Compound  Symmetry  Case  Functional  Result
trigonal CrSnInF6  P3, no. 143  -  HSE06  magnetic moment 0.33 μB per atom
PdTl2F6  P-3m1  Pb substituting for Tl, 1 in 6  r²SCAN+rVV10  net spin moment of the cell 1 μB; largest spin moment on one atom 0.221 μB
tetragonal Al2S2Se  I41md, no. 109  -  rSCAN  volume 24.5 Å³ per atom
monoclinic ZnBa2O3  C2/c, no. 15  -  HISS  computed widest gap near the Fermi level 5.278 eV; computed gap between filled and empty levels 5.278 eV